Calculated properties

| formula | system | theory | remark | result |
|---|---|---|---|---|
| bare In0.5Ga0.5As(110) | recoil ejection of Ga from the surface, kick 25° from the outward normal at a random open azimuth to the Ga atom, which has 3 Ga-As bonds to the surface and lies 0.84 Å below the highest atom, 1.46 nm² cell at 0 K, one trajectory after a recoil of 7.027 eV | r²SCAN molecular dynamics | - | potential energy gained by the system at time 13.35 fs 0.59 eV; potential energy gained by the system at time 26.7 fs 1.83 eV; potential energy gained by the system at time 44.28 fs 2.65 eV; potential energy gained by the system at time 60.37 fs 3.03 eV; potential energy gained by the system at time 77.48 fs 3.51 eV; potential energy gained by the system at time 99.28 fs 4.04 eV |
| cubic CeO2 | Bi-for-Ce substitution, growth conditions chosen to minimise the dopant's formation energy, chemical potentials of -1.56 eV (Bi) and -8.97 eV (Ce) referenced to the elements | r²SCAN with HSE06 band edges | not checked against measurements | formation energy (charge +1, Fermi level at VBM) 0.02 eV; formation energy (charge 0, Fermi level at VBM) 1.45 eV; formation energy (charge -1, Fermi level at VBM) 2.72 eV; energy of defect formation with the Fermi level at the gap centre 0.90 eV |
| S in place of one Mo atom 5.2 Å below the Mo(111) surface | - | rev-vdW-DF2 | this method missed its lab check on pure metals | reaction energy for substituting S for Mo, consuming H2S(g) and releasing H2(g) and Mo(s) 1.26 eV |
| monoclinic ZrO2 | vacancy-Al pair (V_O–Al_Zr), charge 0, spin 1/2, on the O site with 3 Zr at a mean 2.09 Å, about C1 symmetry, nucleus: Zr with 6 O at 2.04 to 2.29 Å, 3.45 Å from the atom with the most spin | DD-PBE0 on HSE06 geometries | not checked against measurements | quadrupolar coupling constant of ⁹¹Zr -51.3 MHz |